r2SCAN gives fcc gold (ε_biax = -1.5% in the (111) plane) (remark: doubtful: the k-mesh, or the interpolation on it, may be too coarse) a lattice strain perpendicular to the (111) planes of 2.419 %.